At the rev-vdW-DF2 level, neutral Nb on the Ti site (Nb_Ti) (site 2 of 2) in ordered TiTa0.5Nb0.5C2 (#160) (32-atom cell, chemical potentials of the pure elements) (remark: doubtful: it includes the strain energy of another functional's geometry) shows a defect formation energy of 0.57 eV.

According to LDA, the neutral Mo self-interstitial (Mo_i) in ordered W0.5Mo0.5S0.5Se1.5 (#156) (24-atom cell, chemical potentials of the pure elements) (remark: doubtful: it includes the strain energy of another functional's geometry) has a defect formation energy of 3.80 eV.

At the PBE level, neutral Hf on the Si site (Hf_Si) (site 2 of 2) in ordered Hf0.5Ti0.5SiO4 (#119) (36-atom cell, chemical potentials of the pure elements) (remark: doubtful) shows a defect formation energy of 1.53 eV.

At the PET-OMAD-S (machine-learned potential) level, a neutral Ge vacancy defect (Vac_Ge) (site 5 of 9) in ordered Ge0.9Sn0.1 (#160) (supercell size: 30 atoms, chemical potential limit: Sn-rich) shows a defect formation energy of 2.33 eV.

According to PW91, a neutral P vacancy defect (Vac_P) in rock-salt scandium phosphide (#225) (supercell size: 32 atoms, chemical potential limit: P-rich) (remark: doubtful: it includes the strain energy of another functional's geometry) has a defect formation energy of 2.85 eV.

According to PBE, a neutral Mo vacancy defect (Vac_Mo) in lead(II) molybdate (#15) (24-atom cell, chemical potentials of the pure elements) (remark: doubtful: it includes the strain energy of another functional's geometry) has a defect formation energy of 14.36 eV.

According to MACE-MPA-0 (machine-learned potential), a neutral O vacancy defect (Vac_O) (next to 2 Ti) in ordered PbZr0.5Ti0.5O3 (#38) (30-atom cell, chemical potentials of the pure elements) has a defect formation energy of 4.57 eV.

At the PBE+D3(BJ) level, a neutral Te-on-Sb antisite in Li3SbTe4 (P-43m) (32-atom cell, from the pure elements) (remark: doubtful: it includes the strain energy of another functional's geometry) shows a defect formation energy of 1.10 eV.

At the PBE level, a neutral Zn vacancy (next to 1 S and 3 Se) in Zn2SSe (R3m) (28-atom cell, from the pure elements) shows a defect formation energy of 3.34 eV.

According to PBEsol, a neutral Ti vacancy in TiZrN2 (P4/mmm) (32-atom cell, from the pure elements) (remark: doubtful: it includes the strain energy of another functional's geometry) has a defect formation energy of 3.32 eV.

According to SevenNet-0 (machine-learned potential), a neutral Pb vacancy in PbTiO2S (P4mm) (30-atom cell, from the pure elements) has a defect formation energy of 1.18 eV.

At the PET-OMAD-S (machine-learned potential) level, a neutral N vacancy defect (Vac_N) (next to 3 Hf and 3 Zr) in HfZr4CN4 (#12) (30-atom cell, chemical potentials of the pure elements) shows a defect formation energy of 3.45 eV.

According to SevenNet-l3i5 (machine-learned potential), neutral Zr on the Pb site (Zr_Pb) (site 2 of 2) in Pb3ZrTi2O9 (#25) (30-atom cell, chemical potentials of the pure elements) has a defect formation energy of -2.83 eV.

According to PET-OMat-S (machine-learned potential), a neutral Zn vacancy defect (Vac_Zn) (next to 3 S and 1 Se) in Cd3Zn3S5Se (#156) (36-atom cell, chemical potentials of the pure elements) has a defect formation energy of 3.51 eV.

According to LDA, a neutral Ni vacancy defect (Vac_Ni) in CoNiSi4 (#123) (24-atom cell, chemical potentials of the pure elements) (remark: doubtful: it includes the strain energy of another functional's geometry) has a defect formation energy of 2.73 eV.

According to PET-OMat-S (machine-learned potential), a neutral Zr vacancy defect (Vac_Zr) in ordered Hf0.5Zr0.5H2 (#12) (24-atom cell, chemical potentials of the pure elements) has a defect formation energy of 2.38 eV.